Within PET-MAD-S 1.6 (machine-learned potential), CuAl7 (Cmmm, No. 65) is found to have an E_f of -0.03 eV/atom. Ca2PtO4 (Cmmm) was studied in PBEsol, where its calculated min. direct gap equals 1.601 eV. Within PET-OMAD-S (machine-learned potential), TiV2N (P4/nmm, No. 129) is found to have a bulk modulus B0 of 198 GPa. Within r²SCAN, Hf3Ti2In (Cmmm, No. 65) (under an applied pressure of 6 GPa) is found to have an a of 4.274 Å, a unit cell dimension b of 13.06 Å, a lattice parameter c of 4.163 Å, a density ρ of 10.66 g/cc, an average nearest-neighbor distance ⟨dNN⟩ of 2.952 Å and a shortest Ti–neighbor distance in the first coordination shell of 2.936 Å. Cs2Ga2SeTe3 (C2) was studied in PBEsol, where its calculated min. direct gap equals 1.393 eV. Within r²SCAN, ZrTaC (C2/m) is found to have an E_f of -0.66 eV/atom. Within PET-OMat-S (machine-learned potential), LuBiO3 (R-3, No. 148) is found to have a volume of 15.1 Å³ per atom. In4NSb3 (Cm, No. 8) was studied in r²SCAN, where its mean Sb-site bond distance (CN = 4) equals 2.824 Å.